CaZn$_7$O$_8$ (space group P3m1, trigonal), +2.25% (10$\bar{1}$0) biaxial strain
functional: DFT (PBEsol)
strain energy: 6.080 meV atom⁻¹
average in-plane stress (tensile positive): 3.539 GPa